Simulation summary

monoclinic HfO2, F_O–S_O pair, net charge +1, at the O lattice position having 3 Hf atoms 2.04 to 2.14 Å away
functional: r²SCAN
Bader partial charge q on one hafnium atom lying 2.9 Å from the defect center: 2.66 e
Bader partial charge q on one hafnium atom lying 3.0 Å from the defect center: 2.59 e
Bader partial charge q on one oxygen atom lying 3.3 Å from the defect center: -1.30 e
Bader partial charge q on one oxygen atom lying 3.5 Å from the defect center: -1.34 e
average Bader charge of 2 O atoms 3.6 Å from the defect center: -1.29 e
average Bader charge of 2 O atoms 3.7 Å from the defect center: -1.35 e